## V_O near the SiO2/relaxed Si0.25Ge0.75(001) interface, interface 2, depth 2.9 Å into a-SiO2, 2 silicon neighbors
hybrid DFT (HSE06) results
remark: one site in one model; this method missed its lab check
isotropic Si-29 hyperfine coupling constant of the atom with the largest spin density, charge state +1: -1132.0 MHz

## a Ge vacancy near the interface of pseudomorphic Si on Si0.75Ge0.25(001), 2.1 Å into the Si0.75Ge0.25 from interface 1, at a site bonded to 4 Si
hybrid DFT (HSE06) results
remark: one site in one model; this method missed its lab check
isotropic Si-29 hyperfine coupling constant of the atom with the largest spin density, charge state -1: -359.7 MHz

## near-interface Si vacancy, SiO2 on relaxed (001) Si0.5Ge0.5, Si0.5Ge0.5 side of interface 2, d = 8.9 Å, NN = 2 Ge + 2 Si
hybrid DFT (HSE06) results
remark: one site in one model; this method missed its lab check
isotropic Si-29 hyperfine coupling constant of the atom with the largest spin density, charge state -1: -439.7 MHz